Simulation summary

Q: What does r2SCAN and HSE06 give for Ba5Os3O15Cl in P63cm?
A: The static k value is 10.5.